Calculations on an adlayer of iPr-dad on Ni/Si-terminated NiSi(111) (1.54 nm² cell, iPr-dad: 1,4-diisopropyl-1,4-diazabutadiene) with rev-vdW-DF2 yield a Φ(θ = 2.6 nm⁻²) of 3.04 eV and a Δq_Bader per adsorbate (mean, negative for electron gain) at 2.6 nm⁻² of -1.48 e.
Calculations on the aqueous equilibrium [Pd(H2O)4]²⁺ + C5H7O2⁻ ⇌ [Pd(C5H7O2)(H2O)2]⁺ + 2 H2O (ligand, in any protonation state: acetylacetonate) with DLPNO-CCSD(T)/CBS//B3LYP-D4 plus ωB97M-V/SMD solvation with no outer waters (remark: the same calculation in ωB97M-V/SMD missed its lab check; the method's mean absolute error on like measurements is 9.5 log units; a structure keeps a stray imaginary mode) yield a log10 K_assoc at T = 25 °C of 29.5.
Calculations on the aqueous cleavage of the Si-O bond of Si(OH)-O at a corner of the cage Si4O6, whose other corners bear H (a cluster model of SiO2) by HF2⁻ (associative pathway, 3 additional explicit waters, etchant concentration 1 mol/L) with PBE0-D3(BJ)/SMD//B3LYP-D4 (remark: this method missed its lab check; the change with temperature is unreliable) yield a log10 of the per-bond transition state theory rate in s⁻¹ at 80 °C in 1 M etchant of 5.7.
Calculations on the gas-phase dissociative electron attachment e⁻ + NiCl(OH) → Ni(OH) + Cl⁻ with ωB97M-V//ωB97X-D3(BJ) (remark: not checked against measurements) yield a thermodynamic threshold (T = 0 K) of 0.61 eV.